Computed values

At the PBEsol level, Mg solute at the (11$\bar{2}$4)[1$\bar{1}$00] symmetrical tilt grain boundary in hcp Ru (solute coverage of one atom per 0.65 nm²) (remark: the same calculation in r2SCAN missed its lab check) shows a segregation energy from a substitutional site in bulk Ru (negative if bound) (most stable site) of -1.09 eV.